Calculated properties

PBEsol run on HfZrTiN₃(010) surface in Imm2, no. 44, slab thickness = 6.7 Å finished: surface energy = 1.57 J/m^2
LDA run on ScTaB₄ in Pmmm, no. 47, neutral vacancy on the Ta sublattice (V(Ta)), 24-atom supercell, referenced to the pure elements (remark: doubtful: it includes the strain energy of another functional's geometry) finished: defect formation energy = 5.58 eV
PBE run on In3GaN4 in Pm finished: incompressibility = 130 GPa
PET-OMAD-S (machine-learned potential) run on Ti₄PdPt₃SnSi₃ in R3m, no. 160 finished: incompressibility = 158 GPa